{"formula": "orthorhombic CuKO", "sg": "Cmcm", "xc": "DFT (r2SCAN)", "density [g/cm³]": 3.09, "energy above competing phases [meV/atom]": 19, "cohesive energy [eV/atom]": 3.60, "lab value": "CuKO (KAgO type, I-4m2): density = 3.27 g/cm³ (directly measured density)"}
{"formula": "Na2InSbS4", "sg": "P2/m", "case": "ion: Na, by: vacancy, directions: 1", "xc": "a learned potential (on structures that it relaxed and DFT didn't)", "migration barrier for Na by vacancies along the easiest path, by a learned potential [eV]": 0.45}